When a C atom (in a molecule with no bond to the surface; bonded to 3 H and Si; one of 3 alike) of intact adsorbed SiMe3(NMe2) on amorphous SiO2 with 4.1 OH per nm² (coverage 0.69 per nm²) is calculated with HSE06 ΔSCF on r2SCAN+rVV10 geometries (remark: not checked against measurements; one small patch, and a learned potential made the glass; the surface is metastable, as it has a lower form), the C 1s core-level shift (CLS) from the C site with 3 H and one Si as nearest neighbors in an isolated DMATMS molecule is -0.24 eV.